With rev-vdW-DF2, we obtain for the reaction CH3CH* → CH2CH* + H* on Ni(111) a C–H distance in the transition state, breaking bond of 1.52 Å, an absolute value of the transition-state imaginary frequency, frozen slab of 922 cm-1, a net adsorbate charge at the transition state from Bader analysis of -0.38 e and a ZPE difference between transition state and initial state of -0.14 eV.

With rev-vdW-DF2, we obtain for the reaction CCHCHCCHO* → CCHCHCCO* + H* on Rh(211) a C–H distance in the transition state, breaking bond of 1.54 Å, an absolute value of the transition-state imaginary frequency, frozen slab of 744 cm-1, a net adsorbate charge at the transition state from Bader analysis of -1.01 e and a ZPE difference between transition state and initial state of -0.19 eV.

With rev-vdW-DF2, we obtain for the bond scission of adsorbed CH$_{3}$C that gives CH$_{2}$C* and H* on molybdenum (321) a C–H distance in the transition state, breaking bond of 1.55 Å, an absolute value of the transition-state imaginary frequency, frozen slab of 916 cm-1, a net adsorbate charge at the transition state from Bader analysis of -1.16 e and a ZPE difference between transition state and initial state of -0.12 eV.

Calculations on the reaction Cu(hfac)* → Cu(CF3C(O)CC(CF3)O)* + H* on Al-terminated θ-CuAl2(001) (hfac: hexafluoroacetylacetonate) with rev-vdW-DF2 (remark: the barrier may be too low, as DFT didn't follow the whole path) yield a C–H distance in the transition state, breaking bond of 1.93 Å, an absolute value of the transition-state imaginary frequency, frozen slab of 774 cm-1, a net adsorbate charge at the transition state from Bader analysis of -3.48 e and a ZPE difference between transition state and initial state of -0.19 eV.

With rev-vdW-DF2, we obtain for the Langmuir–Hinshelwood step cyclo[CH(O)CHCHCHCH](a) + O(a) → cyclo[CCHCH(O)CHCH](a) + OH(a) over Ir(211) (remark: a much lower path may exist) a C–H distance in the transition state, breaking bond of 1.45 Å, a H–O distance in the transition state, forming bond of 1.16 Å, an absolute value of the transition-state imaginary frequency, frozen slab of 1317 cm-1, a net adsorbate charge at the transition state from Bader analysis of -1.14 e and a ZPE difference between transition state and initial state of -0.17 eV.

Calculations on the reaction Ni(tmeda)* → Ni(CH3N(CH2)CH2CH2N(CH3)CH3)* + H* on Ni/Si-terminated NiSi(111) (tmeda: tetramethylethylenediamine) with rev-vdW-DF2 yield a C–H distance in the transition state, breaking bond of 1.95 Å, an absolute value of the transition-state imaginary frequency, frozen slab of 234 cm-1, a net adsorbate charge at the transition state from Bader analysis of -0.21 e and a ZPE difference between transition state and initial state of -0.21 eV.

Calculations on the bond scission of adsorbed CH$_{2}$C(CH$_{2}$)CH$_{2}$O that gives CH$_{2}$C(CH$_{2}$)CHO* and H* on ruthenium (0001) with rev-vdW-DF2 yield a C–H distance in the transition state, breaking bond of 1.49 Å, an absolute value of the transition-state imaginary frequency, frozen slab of 770 cm-1, a net adsorbate charge at the transition state from Bader analysis of -0.74 e and a ZPE difference between transition state and initial state of -0.09 eV.

Calculations on CH$_{2}$CC* ⟶ CHCC* + H* at the Si-terminated (011) facet of IrSi (lattice constants b < a < c) with rev-vdW-DF2 yield a C–H distance in the transition state, breaking bond of 1.52 Å, an absolute value of the transition-state imaginary frequency, frozen slab of 1038 cm-1, a net adsorbate charge at the transition state from Bader analysis of -1.27 e and a ZPE difference between transition state and initial state of -0.21 eV.